Calculated properties

formula, space group, case, functional, remark, result
reidite (zirconium(IV) silicate), -, "Cd substituting for Si, 1 in 8", DFT (LDA), -, net spin moment of the cell 2 μB; largest spin moment on one atom 0.209 μB
In2Al2NP3, "Pmm2, No. 25", "neutral Al vacancy defect, 32-atom cell", PBEsol+SOC, doubtful, net spin moment of the cell 0.177 μB; largest spin moment on one atom 0.025 μB
Fe2O3, R-3c, "Te substituting for Fe, 1 in 16", HISS, -, net spin moment of the cell 72 μB; largest spin moment on one atom 4.239 μB
LiNbO3-type lithium metatantalate, -, "Fe substituting for Li, 1 in 8", LAK, -, net spin moment of the cell 3 μB; largest spin moment on one atom 3.436 μB
Sr2ScRuO6, "C2/m, No. 12", "neutral Sr vacancy defect, 30-atom cell", DFT (r2SCAN), not the ground state; doubtful, net spin moment of the cell 7 μB
ordered Cd0.75Zn0.25Te, "Pm, No. 6", "neutral Cd vacancy defect (site 3 of 3), 32-atom cell", DFT (r2SCAN), "doubtful: the moment doesn't fit the electron count, so bands are partly filled on this k-mesh", net spin moment of the cell 1.219 μB; largest spin moment on one atom 0.160 μB
RbK3Au2P2, "Pm, No. 6", "neutral P vacancy defect (site 1 of 2), 32-atom cell", DFT (PBEsol), doubtful, net spin moment of the cell 0.188 μB; largest spin moment on one atom 0.006 μB
Ba2WMoO8, "I-4, No. 82", "N substituting for O (next to 1 W), 1 in 16", DFT (r2SCAN), -, net spin moment of the cell 1 μB; largest spin moment on one atom 0.615 μB